## fluorinated monoclinic HfO2(001), 7.6 nm⁻² bridging F, then 0.9 nm⁻² O swapped for 2 F each, recoil ejection of HfF from the surface, E_recoil = 16.03 eV applied to HfF as a whole along the outward surface normal, 3 Hf-O and 3 Hf-F surface bonds, Hf 1.70 Å below the topmost atom, 1.06 nm² cell, 0 K, single trajectory, desorbing fragment = kicked atoms and any ligands dragged along, minus those lost
r²SCAN molecular dynamics results
remark: may be off, as the trajectory didn't conserve energy well
magnetic moment within the departing fragment's atomic spheres (at 14.47 fs): 0.00 μB
magnetic moment within the departing fragment's atomic spheres (at 26.7 fs): 0.00 μB
magnetic moment within the departing fragment's atomic spheres (at 41.57 fs): 0.00 μB
magnetic moment within the departing fragment's atomic spheres (at 59 fs): 0.00 μB
magnetic moment within the departing fragment's atomic spheres (at 82.78 fs): 0.00 μB
magnetic moment within the departing fragment's atomic spheres (at 107.59 fs): 0.00 μB